Simulation summary

When filled skutterudite LaOs₄P₁₂ (Im3̄) is calculated with r²SCAN, the interband ε2 (3 eV) is 14 and the interband ε2 (5 eV) is 21. We ran r²SCAN on LaMgNi8B2 (P6/mmm) and found that its interband ε2 (0.5 eV) is 69, its interband ε2 (0.75 eV) is 59, its interband ε2 (1 eV) is 51, its interband ε2 (1.25 eV) is 40, its interband ε2 (1.5 eV) is 31 and its interband ε2 (2 eV) is 24. We ran r²SCAN on epsilon-FeSi-type NiSi and found that its interband ε2 (3 eV) is 10 and its interband ε2 (5 eV) is 12. We ran r²SCAN on TiPd₁₂Sb₃ (P4/mmm) and found that its interband ε2 (0.5 eV) is 55, its interband ε2 (0.75 eV) is 46, its interband ε2 (1 eV) is 39, its interband ε2 (1.25 eV) is 29, its interband ε2 (1.5 eV) is 35 and its interband ε2 (2 eV) is 33.